Calculated properties

compound, case, theory, remark, "log10 of the rate per bond in s⁻¹ (in equilibrium with the gas at 1 bar, 400 °C)", "log10 of the rate per bond in s⁻¹ (in equilibrium with the gas at 1 bar, 900 °C)"
"silicon (amorphous, hydrogenated, 10 at.% H, cell formula H12Si108)", "reaction Si-H + HF → Si-F + H2 of one molecule with one Si-H bond, at one 1.49 Å bond picked for a low transition state, with the attacked Si bonded to H at 1.49, H at 1.49, Si at 2.30 and Si at 2.30 Å, and the leaving H to Si at 1.49 Å, the 1st of 2 such", transition-state theory on r²SCAN+rVV10, not checked against measurements; a learned potential made the glass; other bonds change too; some cells of the glass have a lower form; the highest of 2 saddles; no tunnelling or back reaction, -1.1, 1.8
phosphosilicate glass with one P to eight Si (modelled as Si32P4O74), "reaction P=O + NH3 → P(NH2)-OH of one molecule with one P=O bond, at one 1.45 Å bond picked for a low transition state and for a low product, with the attacked P bonded to 4 O, and the double bond's O to 1 P", transition-state theory on r²SCAN+rVV10, not checked against measurements; the glass is a bond-switching model; other bonds change too; no tunnelling or back reaction, -4.4, -0.3
densified amorphous SiO2, "reaction Si-O + H2O → Si-OH + H-O of one molecule with one Si-O bond, at one 1.61 Å bond picked as typical, with the attacked Si bonded to 4 O, and the leaving O to 2 Si at an angle of 143° to the bond", transition-state theory on r²SCAN+rVV10, not checked against measurements; the glass is a bond-switching model; other bonds change too; no tunnelling or back reaction, -7.5, -2.2
non-crystalline TiO2, "reaction Ti-O + H2 → Ti-H + H-O of one molecule with one Ti-O bond, one bond chosen for a low-lying TS, d(Ti–O) = 1.87 Å, ∠Ti–O–Ti = 101° and 124° from this bond, 5 O on the attacked Ti, 3 Ti on the leaving O", transition-state theory on r²SCAN+rVV10, not checked against measurements; a learned potential made the glass; other bonds change too; the search is unsure in glasses with a metal; reducing the cations instead may be far more favourable; the attacked bond doesn't fully break; no tunnelling or back reaction, -2.4, 1.4